LiCaTa2O6F (space group Imma) by r²SCAN => n(Ta 5d) per atom summed over filled states 2.3, Ta 5d-band center vs. VBM (occupied states) -3.69 eV, n(O 2p) per atom summed over filled states 5.0, O 2p-band center vs. VBM (occupied states) -2.21 eV, n(F 2p) per atom summed over filled states 5.8, F 2p-band center vs. VBM (occupied states) -3.28 eV
Rb6Au2OF (space group R-3m) by r²SCAN+rVV10 => n(Rb 4p) per atom summed over filled states 5.9, DOS-weighted average of E − EF over occupied Rb 4p states -12.78 eV, n(Au 5d) per atom summed over filled states 9.9, DOS-weighted average of E − EF over occupied Au 5d states -4.22 eV, n(O 2p) per atom summed over filled states 5.3, DOS-weighted average of E − EF over occupied O 2p states -1.77 eV
K2Li2ThSe4 (space group C2/m) by r²SCAN+rVV10 => n(K 3p) per atom summed over filled states 6.0, K 3p-band center vs. VBM (occupied states) -13.06 eV, n(Th 6d) per atom summed over filled states 2.3, n(Th 5f) per atom summed over filled states 0.6, Th 5f-band center vs. VBM (occupied states) -0.71 eV, n(Se 4p) per atom summed over filled states 4.9
CeZrF7 (space group P21) by r²SCAN+U => n(F 2p) per atom summed over filled states 5.5, F 2p-band center vs. VBM (occupied states) -5.72 eV
YTa6Sn6 (space group P6/mmm) by r²SCAN => n(Y 4d) per atom summed over filled states 2.2, DOS-weighted average of E − EF over occupied Y 4d states -2.08 eV, n(Ta 5d) per atom summed over filled states 4.1, DOS-weighted average of E − EF over occupied Ta 5d states -2.20 eV, n(Sn 5s) per atom summed over filled states 1.3, DOS-weighted average of E − EF over occupied Sn 5s states -7.91 eV
Zr6GaSn2 (space group P-62m) by r²SCAN => n(Zr 4d) per atom summed over filled states 3.0, DOS-weighted average of E − EF over occupied Zr 4d states -1.24 eV, n(Ga 4s) per atom summed over filled states 1.1, DOS-weighted average of E − EF over occupied Ga 4s states -6.53 eV, n(Ga 4p) per atom summed over filled states 2.6, DOS-weighted average of E − EF over occupied Ga 4p states -1.83 eV
Rb2Bi2NpS6 (space group C2/m) by r²SCAN+rVV10 => n(Np 5f) per atom summed over filled states 3.9, Np 5f-band center vs. VBM (occupied states) -0.86 eV, n(S 3p) per atom summed over filled states 4.7, S 3p-band center vs. VBM (occupied states) -2.20 eV
IrZn4 (space group I4/m) by r²SCAN => n(Ir 5d) per atom summed over filled states 8.6, DOS-weighted average of E − EF over occupied Ir 5d states -2.58 eV, n(Zn 3d) per atom summed over filled states 10, DOS-weighted average of E − EF over occupied Zn 3d states -7.58 eV